formula, system, method, remark, result
(0001) slab in vacuum with 7 cation layers cleaved from bulk wurtzite ZnO (space group P6_3mc), "2×2 cell, with 2 × (OH⁻ added on the positive face and H⁺ added on the negative face), doped with 1 Ca for Zn per 36 Å² cell, dopants in the outermost cation layer at the polarization's positive face", PBEsol on r²SCAN+rVV10 geometries, not checked against measurements, solution energy (taking up rock-salt CaO and giving off wurtzite ZnO) -0.510 eV per Ca
"freestanding (0001)-oriented α-Al2O3 (corundum structure, R-3c) film 7 cation layers thick", "indexed on a 4.8 × 4.8 × 13.0 Å cell, 2×2 cell, bare, doped with 2 Ca for Al and 1 O vacancy per 78 Å² cell, dopants in the middle layers", PBEsol on r²SCAN+rVV10 geometries, not checked against measurements; includes a lasting rearrangement of the host, solution energy (taking up rock-salt CaO and giving off corundum) 2.126 eV per Ca; magnitude of the doping-induced change in the vacuum-level step 0.39 eV